{"formula": "HfSc7", "sg": "Fm-3m", "xc": "DFT-r2SCAN", "R(450 nm) [%]": 43, "R(550 nm) [%]": 50, "R(633 nm) [%]": 55, "R(650 nm) [%]": 56}
{"formula": "GaSc2Zn2", "sg": "Cmmm", "xc": "DFT-r2SCAN", "R(450 nm) [%]": 46, "R(550 nm) [%]": 44, "R(633 nm) [%]": 51, "R(650 nm) [%]": 52}
{"formula": "Co4CrZr", "sg": "F-43m", "xc": "DFT-r2SCAN", "R(450 nm) [%]": 56, "R(550 nm) [%]": 61, "R(633 nm) [%]": 59, "R(650 nm) [%]": 59}
{"formula": "La6Ir4Pd", "sg": "I-42m", "xc": "DFT-r2SCAN", "R(450 nm) [%]": 50, "R(550 nm) [%]": 53, "R(633 nm) [%]": 50, "R(650 nm) [%]": 50}
{"formula": "LaCu5Al7", "sg": "Imm2", "xc": "DFT-r2SCAN", "R(450 nm) [%]": 65, "R(550 nm) [%]": 63, "R(633 nm) [%]": 62, "R(650 nm) [%]": 62}
{"formula": "InMg3Zn2", "sg": "P4/mmm", "xc": "DFT-r2SCAN", "R(450 nm) [%]": 80, "R(550 nm) [%]": 75, "R(633 nm) [%]": 77, "R(650 nm) [%]": 81}
{"formula": "AgSn8Sr2", "sg": "P4/mmm", "xc": "DFT-r2SCAN", "R(450 nm) [%]": 74, "R(550 nm) [%]": 79, "R(633 nm) [%]": 81, "R(650 nm) [%]": 81}
{"formula": "Al4MgNi5", "sg": "P4/mmm", "xc": "DFT-r2SCAN", "R(450 nm) [%]": 49, "R(550 nm) [%]": 39, "R(633 nm) [%]": 42, "R(650 nm) [%]": 45}
{"formula": "ε-tantalum nitride", "sg": "P-62m", "xc": "DFT-r2SCAN", "R(450 nm) [%]": 44, "R(550 nm) [%]": 41, "R(633 nm) [%]": 43, "R(650 nm) [%]": 44}
{"formula": "Mg3Ru2", "sg": "P4_132", "xc": "DFT-r2SCAN", "R(450 nm) [%]": 60, "R(550 nm) [%]": 58, "R(633 nm) [%]": 56, "R(650 nm) [%]": 57}
{"formula": "Cu5MgZn2", "sg": "P4/mmm", "xc": "DFT-r2SCAN", "R(450 nm) [%]": 40, "R(550 nm) [%]": 78, "R(633 nm) [%]": 92, "R(650 nm) [%]": 93}
{"formula": "MgIn4Sn5", "sg": "P4/mmm", "xc": "DFT-r2SCAN", "R(450 nm) [%]": 87, "R(550 nm) [%]": 85, "R(633 nm) [%]": 86, "R(650 nm) [%]": 86}
{"formula": "Nb4RhC2", "sg": "Cmcm", "xc": "DFT-r2SCAN", "R(450 nm) [%]": 49, "R(550 nm) [%]": 54, "R(633 nm) [%]": 57, "R(650 nm) [%]": 59}
{"formula": "IrNTa3", "sg": "Cmcm", "xc": "DFT-r2SCAN", "R(450 nm) [%]": 51, "R(550 nm) [%]": 54, "R(633 nm) [%]": 56, "R(650 nm) [%]": 57}
{"formula": "Ba2Ag2Au", "sg": "C2/m", "xc": "DFT-r2SCAN", "R(450 nm) [%]": 47, "R(550 nm) [%]": 50, "R(633 nm) [%]": 57, "R(650 nm) [%]": 57}
{"formula": "BaIn2Sr2", "sg": "P4/mbm", "xc": "DFT-r2SCAN", "R(450 nm) [%]": 50, "R(550 nm) [%]": 63, "R(633 nm) [%]": 70, "R(650 nm) [%]": 70}
{"formula": "Ca3In2Pd4", "sg": "C2/m", "xc": "DFT-r2SCAN", "R(450 nm) [%]": 47, "R(550 nm) [%]": 55, "R(633 nm) [%]": 58, "R(650 nm) [%]": 58}
{"formula": "GdNi2B2C (gadolinium nickel borocarbide)", "sg": "I4/mmm", "xc": "DFT-r2SCAN", "R(450 nm) [%]": 49, "R(550 nm) [%]": 50, "R(633 nm) [%]": 51, "R(650 nm) [%]": 51}
{"formula": "HfPt3Al", "sg": "C2/m", "xc": "DFT-r2SCAN", "R(450 nm) [%]": 43, "R(550 nm) [%]": 50, "R(633 nm) [%]": 52, "R(650 nm) [%]": 53}
{"formula": "Ca2Ir2Mg3", "sg": "C2/m", "xc": "DFT-r2SCAN", "R(450 nm) [%]": 49, "R(550 nm) [%]": 54, "R(633 nm) [%]": 59, "R(650 nm) [%]": 60}
{"formula": "AlMn4Ti5", "sg": "P4/mmm", "xc": "DFT-r2SCAN", "R(450 nm) [%]": 52, "R(550 nm) [%]": 53, "R(633 nm) [%]": 54, "R(650 nm) [%]": 54}
{"formula": "CaPPt", "sg": "P2_13", "xc": "DFT-r2SCAN", "R(450 nm) [%]": 44, "R(550 nm) [%]": 41, "R(633 nm) [%]": 43, "R(650 nm) [%]": 42}
{"formula": "AuLa4PTe2", "sg": "P2/m", "xc": "r2SCAN+rVV10", "R(450 nm) [%]": 26, "R(550 nm) [%]": 22, "R(633 nm) [%]": 23, "R(650 nm) [%]": 23}
{"formula": "AlAuCaZn2", "sg": "Imm2", "xc": "DFT-r2SCAN", "R(450 nm) [%]": 55, "R(550 nm) [%]": 74, "R(633 nm) [%]": 74, "R(650 nm) [%]": 73}